Computed values

W₃TaHfC₂ in I4mm / r2SCAN meta-GGA / bulk elastic modulus: 288 GPa
TlBiGe2Te6 in R3 / r2SCAN+rVV10 / density: 6.70 g/cm³ / E_coh per atom: 2.94 eV per atom
Cs4TeI2 in I4/mmm / r2SCAN meta-GGA / high-frequency dielectric constant ε∞ (r2SCAN): 3.29
NiCr2O7 in P63/m / r2SCAN+U (remark: the magnetic order is undecided) / largest site-resolved magnetic moment: 1.67 Bohr magnetons / magnetization: 0.00 T / FM stabilisation energy against the most favourable competing order: 0.0 meV per magnetic atom
NiHf₂ in I4/mcm / r2SCAN meta-GGA / formation enthalpy: -0.32 eV per atom
MnZn₄O₅ in I-4m2 / r2SCAN+U / density: 5.45 g/cm³ / energy above the convex hull of competing phases: 13 meV atom⁻¹
CuPdDySi₂ in I-4m2 / r2SCAN meta-GGA / mean atomic volume: 16.2 Å³ per atom
AlLaN₂ in P2₁2₁2₁ / GGA-PBEsol / formation enthalpy: -1.30 eV per atom
α1-Cr2P2O7 in C2/c / r2SCAN+U / thermal-conductivity-weighted median phonon mean free path Λ50 at 300 K (Boltzmann transport, r2SCAN with Hubbard U): 6.9 nm / relative weight of four-phonon processes in the scattering of heat-conducting phonons at 300 K (r2SCAN+U Boltzmann transport): 25.7 %
AgSc₂Li in F-43m / r2SCAN meta-GGA / energy width ΔE of the transparent range above the lowest plasmon resonance: 0.00 eV / hyperbolic bandwidth: 0.00 eV / CIELAB chroma: 6 / perceptual lightness L*: 81 / a* (+ red, − green): 5 / b* value: 0.0
LiO₂ in P6₃/mmc / r2SCAN meta-GGA / G: 39 GPa / Young's modulus: 97 GPa
ZrTe₂Se in P2₁/m, (102) facet / r2SCAN+D4 / work function φ: 4.64 eV